DFT results

Q: What does harmonic transition-state theory on RPBE//rev-vdW-DF2 give for CCHCO* → CHC* + CO* on Ru(10-15)?
A: The log10 of the rate constant of the forward reaction in s⁻¹ at 200 °C is 13.0, the log10 of the rate constant of the forward reaction in s⁻¹ at 300 °C is 13.1, the log10 of the rate constant of the forward reaction in s⁻¹ at 400 °C is 13.1 and the base-10 logarithm of the per-site reverse rate constant in s⁻¹ at 300 °C and unit coverages is 2.9.